crystal  space group  case  functional  remark  d$_{min}$(C–C) at the defect [angstrom]  average distance between the defect B atom and 3 neighboring C atoms [angstrom]
3C-SiC  F-43m  B on Si's site next to C on Si's site, 3C polytype, charge +1, Cs symmetry  HSE06 at r2SCAN's lattice  the structure may be metastable in r2SCAN  1.482  1.631